Computed values

| formula | space group | theory | result |
|---|---|---|---|
| tetragonal La$_{2}$Pt$_{4}$CuSn$_{3}$ | #115 | r2SCAN meta-GGA | nearest neighbours (Pt–Sn) 2.59 Å; nearest neighbours (Pt–Cu) 2.62 Å; nearest neighbours (La–Cu) 3.41 Å |
| CeSe4Br6 | P-1, triclinic | r²SCAN+rVV10 | nearest neighbours (Se–Se) 2.32 Å; nearest neighbours (Ce–Br) 2.74 Å |
| trigonal SmYGeI$_{2}$ | #156 | r²SCAN+rVV10 | nearest neighbours (Y–Ge) 2.90 Å; nearest neighbours (Sm–Ge) 2.93 Å; nearest neighbours (Y–I) 3.15 Å; nearest neighbours (Sm–I) 3.20 Å |
| Rb2ScGaBr6 | R-3 | r²SCAN+rVV10 | nearest neighbours (Sc–Br) 2.65 Å; nearest neighbours (Ga–Br) 2.99 Å; nearest neighbours (Rb–Br) 3.44 Å |
| NaScCl4 | C2/c | r²SCAN+rVV10 | nearest neighbours (Sc–Cl) 2.40 Å; nearest neighbours (Na–Cl) 2.72 Å |
| monoclinic PHF$_{4}$ | #14 | r²SCAN+rVV10 | nearest neighbours (P–H) 1.38 Å; nearest neighbours (P–F) 1.54 Å |
| orthorhombic Rb$_{2}$VCl$_{6}$ | #71 | r²SCAN+U+rVV10 | nearest neighbours (V–Cl) 2.31 Å; nearest neighbours (Rb–Cl) 3.43 Å |
| Cu2HfTe2S | C2/m | r2SCAN meta-GGA | nearest neighbours (Cu–S) 2.31 Å; nearest neighbours (Hf–S) 2.38 Å; nearest neighbours (Cu–Te) 2.56 Å |
| trigonal Cs$_{3}$CaCd$_{2}$F$_{9}$ | #164 | r2SCAN meta-GGA | nearest neighbours (Cd–F) 2.24 Å; nearest neighbours (Ca–F) 2.25 Å; nearest neighbours (Cs–F) 3.15 Å |
| tetragonal LaNiRhSbAs | #129 | r2SCAN meta-GGA | nearest neighbours (Ni–As) 2.41 Å; nearest neighbours (Ni–Sb) 2.55 Å; nearest neighbours (Rh–Sb) 2.64 Å; nearest neighbours (La–As) 3.19 Å |
| monoclinic Ag$_{3}$ZnGaAl | #11 | r2SCAN meta-GGA | nearest neighbours (Ag–Ga) 2.67 Å; nearest neighbours (Ag–Zn) 2.71 Å; nearest neighbours (Ga–Al) 2.76 Å |
| Tb2Te3 | Fddd | r²SCAN+rVV10 | nearest neighbours (Tb–Te) 3.06 Å |
| monoclinic Ac$_{4}$Ti$_{4}$O$_{11}$ | #6 | r²SCAN+U | nearest neighbours (Ti–O) 1.97 Å; nearest neighbours (Ac–O) 2.52 Å |
| monoclinic MgMnTi(PO$_{4}$)$_{3}$ | #9 | r²SCAN+U | nearest neighbours (P–O) 1.49 Å; nearest neighbours (Mn–O) 1.86 Å; nearest neighbours (Ti–O) 1.86 Å; nearest neighbours (Mg–O) 2.05 Å |
| orthorhombic Ba$_{2}$CuGeSi$_{2}$ | #69 | r2SCAN meta-GGA | nearest neighbours (Cu–Si) 2.37 Å; nearest neighbours (Ge–Si) 2.48 Å; nearest neighbours (Ba–Ge) 3.45 Å |
| Ag2InF6 | P21/c | r2SCAN meta-GGA | nearest neighbours (In–F) 2.07 Å; nearest neighbours (Ag–F) 2.20 Å |